First-principles data

- AgIn₄Sn in Fddd, No. 70: DFT-r2SCAN real part ε_1 of the complex permittivity for 633 nm light -36, imaginary dielectric function ε_2(633 nm) 18
- Ba3Pd2Sb3 in Cmcm: r2SCAN+rVV10 real part ε_1 of the complex permittivity for 633 nm light 7.1, imaginary dielectric function ε_2(633 nm) 12
- NiAu₂Sn₂ in I4₁/amd, No. 141: DFT-r2SCAN real part ε_1 of the complex permittivity for 633 nm light -13, imaginary dielectric function ε_2(633 nm) 17
- BaCuSn₂ in Cmcm, No. 63: DFT-r2SCAN real part ε_1 of the complex permittivity for 633 nm light 1.1, imaginary dielectric function ε_2(633 nm) 15
- BaSrGa in I4mm, No. 107: r2SCAN+rVV10 real part ε_1 of the complex permittivity for 633 nm light -5.7, imaginary dielectric function ε_2(633 nm) 11
- MgAl₂Si₂ in P3̄m1, No. 164: DFT-r2SCAN real part ε_1 of the complex permittivity for 633 nm light 31, imaginary dielectric function ε_2(633 nm) 7.8
- Y₂ScZn in Imm2, No. 44: DFT-r2SCAN real part ε_1 of the complex permittivity for 633 nm light 0.72, imaginary dielectric function ε_2(633 nm) 16
- LaSbS in P4/nmm: r2SCAN+rVV10 real part ε_1 of the complex permittivity for 633 nm light 1.6, imaginary dielectric function ε_2(633 nm) 5.0